Within r2SCAN molecular dynamics, the recoil ejection of GeCl from the surface of chlorine-terminated Si0.5Ge0.5 (100) in the 2×1 reconstruction with singly capped dimer atoms (kick along the outward normal to the group GeCl as a whole, which has 1 Ge-Ge and 2 Ge-Si bonds to the surface and whose Ge lies 2.07 Å below the highest atom, 1.22 nm² cell at 0 K, one trajectory after a recoil of 7.664 eV) is found to have a restoring force on GeCl at 156.27 fs of 0.64 eV/Å and a restoring force on GeCl at 192.04 fs of 0.38 eV/Å.